DFT results

Q: What does rev-vdW-DF2 give for TaI₂(ads) → TaI(ads) + I(ads) on Al-terminated Al₃Ta(110) (remark: this method puts whole depositions too far uphill)?
A: The reaction energy relative to isolated adsorbed species, without coadsorbate interactions is 0.52 eV.

Q: What does LAK on r2SCAN geometries give for an O atom (bonded to 2 In and 2 Zn; 3.67 Å from the defect) (the higher in coupling of 2 such) at interstitial H (charge -1; as H on metal; nearest metals Zn at 1.6 Å, In at 2.0 Å, Zn at 2.8 Å, Zn at 3.5 Å and Zn at 3.6 Å) in amorphous 2:1:2 indium-gallium-zinc oxide (remark: such values missed their lab check; a learned potential made the glass; usually not the lowest form at this charge)?
A: The ¹⁷O quadrupolar coupling constant C_Q is 3.35 MHz.

Task: estimate the r²SCAN result for Si vacancy in YSi (Cmcm) (remark: not checked against measurements; a lower path may exist; uses lower magnetic states in which it wasn't relaxed).
Answer: ΔV_m along a 19.7 Å3, harmonic transition state theory (hTST) attempt frequency for jumps along a 16 THz and magnitude of the imaginary frequency at the saddle point for migration along a 4.2 THz

Task: estimate the ωB97X-D3(BJ) result for the gas-phase reaction HfCl4 + SiH(NH2)3 → HfHCl3 + SiCl(NH2)3 (second reactant: a molecular model of a hydride on nitride; surface modeled: silicon nitride) (remark: the pair has a much lower bound form, so the molecule may stay on the site instead).
Answer: ΔS_r(T = 298 K, P = 1 bar) 12.7 J/(mol K) and ΔZPVE from reactants to products -3.8 kJ/mol

Q: What does PBE0-D3(BJ)//ωB97X-D3(BJ) give for the gas-phase reaction e + TiCl₃(OH) → TiCl₂(OH) + Cl⁺ + 2e (remark: not checked against measurements)?
A: The thermochemical reaction threshold ΔE(0 K) is 16.85 eV.

Q: What does scalar-relativistic Hartree-Fock give for the P–Tc pair (neutral atoms, isolated) (lowest-lying state found, central collision (b = 0), energy in the centre-of-mass frame) (remark: not checked against measurements)?
A: The closest-approach distance at 1000 eV is 0.533 angstrom and the closest-approach distance at 3000 eV is 0.3617 angstrom.

Q: What does PBEsol (partly with r2SCAN force constants) + T-matrix and Boltzmann transport give for a Sb substitutional on As (Sb_{As}) in gallium(III) arsenide (GaAs) (defect conc. 1E20/cm³, charge 0) (remark: the same calculation in r2SCAN missed its lab check)?
A: The relative lowering of the 300 K lattice thermal conductivity is 19 % and the increase in thermal resistivity at 300 K is 6.6 m K/kW.

Task: estimate the transition-state theory on rev-vdW-DF2//r2SCAN+rVV10 result for the reaction Ru(C6H6)(chd) → C12H13Ru* + H* (by C-H scission; Ru(C6H6)(chd) = (benzene)(1,3-cyclohexadiene)ruthenium) on bare Ru(0001) (1.01 nm² cell, gas at 10 Pa) (remark: this method missed its lab check on sticking probabilities; crowded by its periodic images; the adsorbed molecule has a nearly broken bond).
Answer: k_B T² d ln k/dT for the reaction from the adsorbed state at 250 °C 0.72 eV and log10 of the rate constant from the adsorbed state in s⁻¹ at 250 °C 7.8

Task: estimate the DD-PBE0 on HSE06 geometries result for an interstitial H atom (Hᵢ) in monoclinic zirconium oxide (P2₁/c) (charge 0, spin 1/2, about C1 symmetry, nucleus: O with 4 Zr at 2.15 to 2.26 Å, 3.88 Å from the atom with the most spin) (remark: this charge is never the stable one).
Answer: a_iso(¹⁷O) -0.72 MHz, ¹⁷O anisotropic HFCC A_aniso (A∥ = A_iso + 2A_aniso) -2.88 MHz, ¹⁷O quadrupolar coupling constant C_Q -0.61 MHz and Voronoi spin population of the atom 0.031 electrons

Task: estimate the rev-vdW-DF2 result for CH₃C(CH₂)NC(CH₃)NC(CH₂)CH₃* → CH₃C(CH₂)NC(CH₃)NCCH₃* + CH₂* on Ni-terminated δ-Ni₂Si(100) (lattice parameters b < a < c) (remark: this method missed its lab check).
Answer: activation barrier relative to the adsorbed reactant 1.64 eV

Task: estimate the rev-vdW-DF2 result for the reaction Ti(N(CH3)2)2(NH2)(Cp)* + H* → Ti(N(CH3)2)(NH2)(Cp)* + HN(CH3)2* on N/Ti-terminated TiN(100) (remark: this method missed its lab check).
Answer: transition-state energy relative to the separately adsorbed reactants 1.03 eV

Q: What does DFT-LDA give for perovskite CaTiO3 with 2 Y for Ca and 1 Ca vacancy in 8 formula units (lowest arrangement found, stress-free, space group Pm, pseudocubic axes a ≤ b ≤ c) (remark: the same calculation in r2SCAN+rVV10 missed its lab check; the perovskite cell's tilts and polarity may come from its cation order; the cell is polar, so this may be a frozen ferroelectric's response)?
A: The frequency of the a-polarised soft phonon is 104 1/cm, the soft phonon frequency for polarization along b is 126 1/cm, the soft-mode frequency (E ∥ c) is 160 1/cm, the Δε_soft/ε_ion along a is 0.23, the b-axis soft-mode contribution normalized to the b-axis ionic dielectric constant is 0.36 and the ratio of the soft-mode dielectric strength to the ionic permittivity along c is 0.15.

Q: What does scalar-relativistic PBE0 give for the Y–Nb pair (neutral atoms, isolated) (CM-frame energies, classical scattering off the repulsive wall of the lowest electronic state found) (remark: not checked against measurements)?
A: The σ_m at 100 eV is 4.75 Å², the σ_m at 300 eV is 3.07 Å², the σ_m at 1000 eV is 1.67 Å² and the σ_m at 3000 eV is 0.867 Å².

Q: What does transition-state theory on ωB97M-V//r2SCAN+rVV10 give for the reaction [C2H2N3]* + Ru(tmm)(CO)3 → [C2H2N3]Ru(tmm)(CO)2* + CO (Ru(tmm)(CO)3 = tricarbonyl(trimethylenemethane)ruthenium) at a full inhibitor layer of 1,2,4-triazole (bound by triazole + NH2* → C2H2N3* + NH3; 3.4 per nm²), less one molecule per cell, on amorphous Si₃N₄ with surface densities of 4.3 NH₂ and 4.3 NH per nm² (cell footprint 1.16 nm², gas pressure set to 10 Pa) (remark: not checked against measurements; its edge-sharing tetrahedra may be unusually reactive; one patch of a glass that a learned potential made; the separated products may be too high; the slab has a lower form; with estimated vibrations)?
A: The log10 of the desorption rate constant of the gaseous product in s⁻¹ at 250 °C is 13.0.

Q: What does r2SCAN+rVV10 give for the etch step (*O)SiF3 + HBr(g) → *OH + SiBrF3(g) (HBr breaking the last Si-O back bond; once the site has reacted with 2 HF) on amorphous SiO₂ surface bearing 4.1 OH per square nanometer (initial d(Si-F) = 1.56, 1.57, 1.57 Å and d(Si-O) = 1.60 Å at the reacting Si, 1.60 Å bond broken, cell area 1.45 nm²) (remark: one patch of a glass that a learned potential made; one site of one small amorphous model; the surface is metastable, as it has a lower form)?
A: The E_HOMO of the reacted slab (E_vac = 0, any gas product removed) is -7.96 eV, the slab LUMO energy vs. vacuum after reaction, with any gas-phase product removed is -1.71 eV and the Δμ per cell along the outward normal (final minus initial surface, any gaseous product removed) is 0.05 e Å.

Q: What does r2SCAN with HSE06 band edges + a polaron self-interaction correction give for a Cd substitutional on Hf (Cd_{Hf}) in monoclinic hafnium dioxide (P2₁/c) (remark: a charge may not be stable; such peaks were too low in GaN)?
A: The PL peak position for radiative electron capture by the -1 charge state is 3.40 eV.

Q: What does GGA-PBEsol give for randomly placed Cu atoms on Al sites in CuAl (C2/m) (concentration 12% on the aluminum sublattice, 6.0 per 100 sites overall)?
A: The N(E_F) is 0.23 states/(eV atom).

Task: estimate the PBEsol + Boltzmann transport with a constant mean free path result for SrGaSn (P6₃/mmc) (relaxed using the r2SCAN functional) (remark: not checked against measurements).
Answer: transverse Lorentz-force magnetoresistance Δρ/ρ (mean over three axes, B × MFP = 100 T nm) 1.6 %, transverse Lorentz-force magnetoresistance Δρ/ρ (mean over three axes, B × MFP = 1000 T nm) 62 %, longitudinal orbital MR ratio [ρ(B) − ρ(0)]/ρ(0) at Bℓ = 100 T nm, three-axis mean 0.27 % and longitudinal orbital MR ratio [ρ(B) − ρ(0)]/ρ(0) at Bℓ = 1000 T nm, three-axis mean 7.4 %

Q: What does HSE06 on r2SCAN geometries give for an O atom (bonded to 2 In and 1 Zn; 3.79 Å from the defect) at an O vacancy (charge +2; the missing O was bonded to 2 In and 1 Zn; nearest metals In at 2.6 Å, In at 2.6 Å, Zn at 2.9 Å, Ga at 3.1 Å and In at 3.5 Å) in amorphous In-Ga-Zn oxide (In:Ga:Zn = 3:1:1) (remark: such values missed their lab check; a learned potential made the glass; includes a lasting rearrangement of the glass)?
A: The ¹⁷O quadrupolar coupling constant C_Q is 4.85 MHz.

Task: estimate the r²SCAN result for indium(III) phosphide (InP).
Answer: maximum phonon frequency (216-site supercell, no LO-TO splitting) 341 1/cm

Task: estimate the r2SCAN+rVV10 result for the AbA BaB stacking configuration of the H-MoSTe-on-WSe₂ bilayer (S-Mo-Te, S facing WSe₂) (stacking listed bottom to top, anions in uppercase, layers strained to a common in-plane lattice constant) (remark: not checked against measurements).
Answer: calculated band gap 0.48 eV

Task: estimate the r2SCAN+rVV10 result for acetylacetone (enol) adsorbed on bare α-MoO3(010) (undissociated, 0.77 molecules/nm²).
Answer: closest-contact distance between adsorbate H and surface O atoms not bonded to each other 2.25 angstrom and largest-magnitude change in O-H bond length on adsorption (signed) -0.017 angstrom

Q: What does RPBE//rev-vdW-DF2 give for the reaction Ta(N(CH3)2)4(NH2)* + H* → Ta(N(CH3)2)3(NH2)* + HN(CH3)2* on N-terminated ε-TaN(10-11) (remark: this method puts whole depositions too far uphill)?
A: The reaction energy relative to isolated adsorbed species, without coadsorbate interactions is -1.82 eV.

Q: What does r²SCAN give for an O atom (bonded to 3 Ga; 3.36 Å from the defect) at interstitial H (charge +1; as a hydroxyl; nearest metals Ga at 2.4 Å, Ga at 2.6 Å, In at 2.7 Å, Ga at 2.9 Å and Ga at 3.6 Å) in amorphous In-Ga oxide (In:Ga = 1:5) (remark: such values missed their lab check; a learned potential made the glass)?
A: The ¹⁷O quadrupolar coupling constant C_Q is 4.80 MHz and the EFG asymmetry parameter η is 0.77.

Q: What does RPBE//rev-vdW-DF2 give for H₂(ads) → 2 H(ads) on Rh(111) with 7.9 preadsorbed H atoms per nm² (surface cell area 1.01 nm²)?
A: The activation barrier relative to the adsorbed reactant is 0.02 eV, the reverse E_a relative to isolated adsorbed products is 0.54 eV, the E_a,app (from the gas-phase reactant) is -0.10 eV and the ΔΔE_TS (covered − clean, each vs. gas phase) is 0.10 eV.

Task: estimate the ωB97M-V with measured sublimation enthalpies result for the reaction Ir(CH2CHCHCH2)Cp(g) + 5/8 CH3OH(g) → Ir(s) + 9/4 CH2CHCHCH2(g) + 5/8 CO(g) (remark: this method missed its lab check).
Answer: ΔH_rxn(298 K) 0.47 eV

Task: estimate the GGA-PBEsol result for famatinite-type Cu₃AsSe₄ (relaxed using the r2SCAN functional).
Answer: ballistic conductance per unit area across the (001) plane 0.180 ×10¹⁵ S/m², ballistic conductance per unit area across the (100) plane 0.206 ×10¹⁵ S/m², ballistic conductance per unit area across the (110) plane 0.203 ×10¹⁵ S/m², ballistic conductance per unit area across the (101) plane 0.196 ×10¹⁵ S/m² and ballistic conductance per unit area across the (111) plane 0.199 ×10¹⁵ S/m²

Q: What does GGA-PBEsol give for Ge-substituted perovskite SrTiO₃ (1 Ge on Ti sites per 4 formula units) (space group P4/m, zero stress, pseudocubic axes with a ≤ b ≤ c) (remark: the same calculation in PBEsol on the r2SCAN+rVV10 structure missed its lab check)?
A: The ε_∞,aa is 5.74, the relative permittivity at optical frequencies for E ∥ b is 5.74 and the optical permittivity ε_∞ along c is 5.73.

Task: estimate the r2SCAN on HSE06 geometries result for a Sb substitutional on N (Sb_{N}) in gallium(III) nitride (GaN) (charge +1, spin 1/2, about C1 symmetry, nucleus: Ga with 4 N at 1.92 to 1.96 Å, 5.01 Å from the atom with the most spin) (remark: the isotropic part lacks core polarization; in a test radical the isotropic part was over 25% off the all-electron value).
Answer: ⁶⁹Ga isotropic hyperfine coupling 12.6 MHz and axial hyperfine coupling constant b of ⁶⁹Ga (with A∥ = a + 2b) 4.34 MHz

Task: estimate the r2SCAN+rVV10//rev-vdW-DF2 result for PH₂ on Mo(110) (remark: the same calculation in rev-vdW-DF2 missed its lab check).
Answer: formation energy with PH₃(g) and H₂(g) as reference states -2.23 eV

Q: What does r2SCAN-D4//ωB97X-D3(BJ) give for the gas-phase dissociative electron attachment e⁻ + SiH2(iBu) → SiH2⁻ + iBu (remark: not checked against measurements)?
A: The thermochemical reaction threshold ΔE(0 K) is 1.40 eV.

Q: What does optB88-vdW//rev-vdW-DF2 give for CHNH(ads) → CH(ads) + NH(ads) on Si-terminated t-MoSi₂(112) (remark: not checked against measurements; the surface itself rearranges)?
A: The reaction energy relative to isolated adsorbed species, without coadsorbate interactions is -1.34 eV.